- Si, substitutional platinum, charge -1, spin 1/2, about C1 symmetry, nucleus: Si with 4 Si at 2.35 to 2.36 Å, 5.97 Å from the atom with the most spin, mean of 2 alike: HSE06 (remark: not the lowest state that a search found; the ground state is unsure) spin density integrated over the atom's Voronoi cell 0.032 electrons, atomic s spin population ρs (PAW sphere) 0.004 electrons, l = 1 component of the spin population in the atom's PAW sphere 0.011 electrons, atomic d spin population ρd (PAW sphere) 0.001 electrons